orthorhombic-II hafnia, biaxially strained by -1% in the (010) plane by PBE -> longest Hf bond length in the first coordination shell 2.276 Å, out-of-plane strain ε⊥ for the (010) orientation 0.875 %